* orthorhombic Sc$_{3}$NiC$_{4}$ (Immm), structure optimized with r2SCAN, axes chosen so that c > b > a: LAK specific Sharvin conductance, (111) plane 0.287 ×10¹⁵ S/m²